Simulation summary

With r2SCAN+rVV10, we obtain for a (101)-oriented As4 Be1 Cd1 Sn2 surface (space group I-4) (terminated by half a plane of Cd, with As beneath) an average surface energy of the two slab faces of 0.90 J/m^2 and an average isotropic surface stress (positive = tensile) of 1.2 N/m.
With r2SCAN+rVV10, we obtain for the (100) surface of Ag2InSnS4 (space group Pmn21) (ending in S over 2 Ag and, on the other side, ending in InSnS2 over S) an average surface energy of the two slab faces of 0.34 J/m^2 and an average isotropic surface stress (positive = tensile) of -0.3 N/m.
Calculations on a (110)-oriented Ag2 Be1 Si1 Te4 surface (space group I-4) (Te-terminated, with AgSi beneath and, on the other side, Te-terminated, with AgBe beneath) with r2SCAN+rVV10 yield an average surface energy of the two slab faces of 0.52 J/m^2 and an average isotropic surface stress (positive = tensile) of 0.9 N/m.
With r2SCAN+rVV10, we obtain for a (100)-oriented La5 Te4 Zn1 surface (space group I4/m) (Te-terminated, with La beneath and, on the other side, LaTe-terminated, with LaZn beneath) an average surface energy of the two slab faces of 0.81 J/m^2 and an average isotropic surface stress (positive = tensile) of 0.7 N/m.
Calculations on a (111)-oriented C15 LaRu2 surface (space group Fd-3m) (Ru-terminated, with La beneath and, on the other side, La-terminated, with 3 Ru beneath) with r2SCAN yield an average surface energy of the two slab faces of 1.35 J/m^2 and an average isotropic surface stress (positive = tensile) of 3.3 N/m.
Calculations on a (101)-oriented Sc1 Zn12 surface (space group I4/mmm) (Zn-terminated, with 4 Zn beneath and, on the other side, Zn-terminated, with ScZn4 beneath) with r2SCAN yield an average surface energy of the two slab faces of 1.06 J/m^2 and an average isotropic surface stress (positive = tensile) of 0.9 N/m.
With r2SCAN, we obtain for a (110)-oriented B2 Mg2 Rh5 V1 surface (space group P4/mbm) (B-terminated, with MgRh2 beneath and, on the other side, terminated by 2 Rh, with Mg2Rh2B2 beneath) an average surface energy of the two slab faces of 2.29 J/m^2 and an average isotropic surface stress (positive = tensile) of 0.7 N/m.
Calculations on the (110) surface of La2Rh3Sn5 (space group Ibam) (ending in Sn over 2 Rh and, on the other side, ending in La over 2 Sn) with r2SCAN yield an average surface energy of the two slab faces of 1.14 J/m^2 and an average isotropic surface stress (positive = tensile) of 0.8 N/m.
With r2SCAN, we obtain for a (001)-oriented In2 Rh4 Y1 Zn1 surface (space group P4/mmm) (YIn-terminated, with 2 Rh beneath and, on the other side, terminated by 2 Rh, with ZnIn beneath) an average surface energy of the two slab faces of 2.07 J/m^2 and an average isotropic surface stress (positive = tensile) of 1.7 N/m.
Calculations on a (110)-oriented In1 La2 Pd2 surface (space group P4/mbm) (terminated by half a plane of Pd, with La beneath and, on the other side, terminated by half a plane of Pd, with La2Pd2 beneath) with r2SCAN yield an average surface energy of the two slab faces of 1.09 J/m^2 and an average isotropic surface stress (positive = tensile) of 0.8 N/m.
With r2SCAN+rVV10, we obtain for a (100)-oriented ordered Mg0.5Zn0.5Se surface (space group P-4m2) (MgSe-terminated, with ZnSe beneath and, on the other side, ZnSe-terminated, with MgSe beneath) an average surface energy of the two slab faces of 0.58 J/m^2 and an average isotropic surface stress (positive = tensile) of 0.3 N/m.
With r2SCAN, we obtain for a (10-11)-oriented 2H-AuAlO2 surface (space group P63/mmc) (O-terminated, with Au (out of AuO) and Al beneath and, on the other side, terminated by O (out of AuO), with Al beneath) an average surface energy of the two slab faces of 1.36 J/m^2 and an average isotropic surface stress (positive = tensile) of 3.0 N/m.
With r2SCAN+rVV10, we obtain for a (110)-oriented Cu2 Hg1 S2 Sn1 Te2 surface (space group C2) (Hg-terminated, with Te beneath and, on the other side, S-terminated, with Cu, S and Sn beneath) an average surface energy of the two slab faces of 0.57 J/m^2 and an average isotropic surface stress (positive = tensile) of 0.7 N/m.
Calculations on a (10-10)-oriented ordered Cd0.2Zn0.8S surface (space group P3m1) (Cd2Zn3S5-terminated, with Zn5S5 beneath and, on the other side, Zn5S5-terminated, with Cd2Zn3S5 beneath) with r2SCAN yield an average surface energy of the two slab faces of 0.42 J/m^2 and an average isotropic surface stress (positive = tensile) of 0.3 N/m.
With r2SCAN, we obtain for a (101)-oriented Cu2 Ga1 In1 Se4 surface (space group I-4) (Cu-terminated, with Se and Cu beneath and, on the other side, Se-terminated, with Ga beneath) an average surface energy of the two slab faces of 0.43 J/m^2 and an average isotropic surface stress (positive = tensile) of 0.1 N/m.
With r2SCAN, we obtain for a (001)-oriented Cu2 Gd1 Si2 surface (space group I4/mmm) (Gd-terminated, with Si beneath and, on the other side, Si-terminated, with 2 Cu beneath) an average surface energy of the two slab faces of 1.99 J/m^2 and an average isotropic surface stress (positive = tensile) of -0.4 N/m.
Calculations on a (10-10) slab of niobium monosulfide (NbS) (space group P-6m2) (Nb-terminated, with S beneath and, on the other side, S-terminated, with Nb beneath) with r2SCAN yield an average surface energy of the two slab faces of 1.23 J/m^2 and an average isotropic surface stress (positive = tensile) of 1.3 N/m.
With r2SCAN, we obtain for a (010)-oriented Ca1 N1 Sn1 Sr1 surface (space group Cmcm) (terminated by half a plane of Sr, with Sn beneath and, on the other side, terminated by half a plane of Sr, with N beneath) an average surface energy of the two slab faces of 0.89 J/m^2 and an average isotropic surface stress (positive = tensile) of 0.6 N/m.
Calculations on the (001) surface of Hf2Co2Ir2GaAl (space group P-4m2) (ending in half a plane of CoIr over HfAl and, on the other side, ending in half a plane of CoIr over HfGa) with r2SCAN yield an average surface energy of the two slab faces of 2.63 J/m^2 and an average isotropic surface stress (positive = tensile) of 2.8 N/m.
With r2SCAN, we obtain for the (001) surface of Ti3P-type La3Ge (space group P42/n) (ending in La over Ge (out of LaGe) and 2 La and, on the other side, ending in La (out of LaGe) over Ge) an average surface energy of the two slab faces of 0.82 J/m^2 and an average isotropic surface stress (positive = tensile) of 0.7 N/m.
Calculations on a (20-1)-oriented Ag1 Ba2 Mo1 O6 surface (space group C2/m) (BaO2-terminated, with O beneath and, on the other side, Ag-terminated, with BaO2 beneath) with r2SCAN yield an average surface energy of the two slab faces of 0.70 J/m^2 and an average isotropic surface stress (positive = tensile) of 0.4 N/m.
Calculations on a (10-10)-oriented F9 Ir2 Ni1 surface (space group P321) (NiF-terminated, with F beneath and, on the other side, F-terminated, with F and IrF2 beneath) with r2SCAN yield an average surface energy of the two slab faces of 0.73 J/m^2 and an average isotropic surface stress (positive = tensile) of -0.4 N/m.
With r2SCAN, we obtain for a (111)-oriented Al1 Au2 Zr3 surface (space group Fd-3m) (terminated by half a plane of Al, with Au beneath) an average surface energy of the two slab faces of 1.80 J/m^2 and an average isotropic surface stress (positive = tensile) of 1.4 N/m.
With r2SCAN, we obtain for the (100) surface of Sc4Pd3Zn (space group P4/mmm) (ending in half a plane of Sc over Pd3Zn) an average surface energy of the two slab faces of 1.77 J/m^2 and an average isotropic surface stress (positive = tensile) of 0.8 N/m.